Calculated properties

r2SCAN predicts that Sc₈ZrN₆ in R3̄, No. 148 has an electrical resistivity due to phonon scattering at 300 K in the direction of highest conductivity, calculated with r²SCAN of 17.54 μΩ-cm.